First-principles data

At the HSE06 level, a nitrogen-on-silicon antisite in beta-silicon nitride (space group P6$_{3}$/m) (charge +2, spin 1/2, about Cs symmetry, nucleus: N with 2 Si at 1.72 Å, with the most spin) shows a ¹⁴N principal hyperfine coupling constant (smallest in magnitude) of -13.2 MHz, an intermediate-magnitude principal value of the ¹⁴N hyperfine tensor of -13.7 MHz, an A(¹⁴N) principal value (largest in magnitude) of 99.0 MHz and a core-polarization contribution to the ¹⁴N isotropic hyperfine coupling constant of -37.0 MHz.

At the HSE06 level, an arsenic-for-nitrogen substitution in wurtzite gallium nitride (space group P6$_{3}$mc) (charge +1, spin 1/2, about C1 symmetry, nucleus: N with 4 Ga at 1.91 to 1.97 Å, 3.23 Å from the atom with the most spin) shows a ¹⁴N principal hyperfine coupling constant (smallest in magnitude) of 3.01 MHz, an intermediate-magnitude principal value of the ¹⁴N hyperfine tensor of 3.06 MHz, an A(¹⁴N) principal value (largest in magnitude) of 19.1 MHz and a core-polarization contribution to the ¹⁴N isotropic hyperfine coupling constant of -5.44 MHz.